First-principles data

r²SCAN+rVV10 run on β-Si3N4(0001) with 6.0 Si-H and 6.0 NH per nm², bis(ethylcyclopentadienyl)ruthenium adsorbed, 1.50 nm² cell (remark: not checked against measurements) finished: molecular adsorption energy (negative if bound) = -0.75 eV
optB88-vdW//r²SCAN+rVV10 run on hydroxylated hexagonal La2O3(0001), with 10.0 OH per nm², RuO4 adsorbed, 1.20 nm² cell (remark: not checked against measurements; an electron probably moves on adsorption; its electronic state is in doubt; the slab has a lower form; the surface has many forms, and lower ones may exist) finished: molecular adsorption energy (negative if bound) = -0.97 eV